DFT results

[r2SCAN] Zn₆HfO₈ (Fm3̄m) (remark: doubtful: two programs disagree under PBEsol): ε(0) = 25
[PBEsol] LiBr2 (P-1): ε(0) = 23
[PBEsol] delafossite ScCuO₂ (R3̄m): ε(0) = 14
[PBEsol] SrGa₂S₄ (I422): ε(0) = 10 [observed: SrGa2S4 (orthorhombic, Fddd): static permittivity = 14]
[PBEsol] RbCdIrBr₄Cl₂ (C2): ε(0) = 6
[r2SCAN] Cs₂PbBr₄ (C2/m), +2% (010) biaxial strain, out-of-plane dimension fixed: ε(0) = 14
[PBEsol] CaZnO2 (Pnma): ε(0) = 23
[PBEsol] ordered Ga₀.₈Al₀.₂P (Imm2): ε(0) = 12
[r2SCAN] MgGa₄O₇ (C2/c): ε(0) = 13
[r2SCAN] CuZnVO₄ (Cmcm): ε(0) = 17
[PBEsol] fergusonite LuNbO₄ (C2/c), under uniaxial strain of +2.4% in the [100] direction, other dimensions fixed: ε(0) = 22 [observed: unstrained LuNbO4 (C2/c): static permittivity = 17.4 (ceramic, microwave frequency (GHz))]
[PBEsol] ordered Mg₀.₂Zn₀.₈S (R3m): ε(0) = 9